Calculated properties

At the r2SCAN + SOC level, positive charge carriers (holes) in orthorhombic molybdenum difluoride dioxide (MoO2F2) (Pmc21) shows a Seebeck coefficient at 900 K (doping 1e+18 per cm³) of 728 μV/K, a Seebeck coefficient at 900 K (doping 1e+19 per cm³) of 530 μV/K, a Seebeck coefficient at 900 K (doping 1e+20 per cm³) of 331 μV/K and a Seebeck coefficient at 900 K (doping 1e+21 per cm³) of 133 μV/K.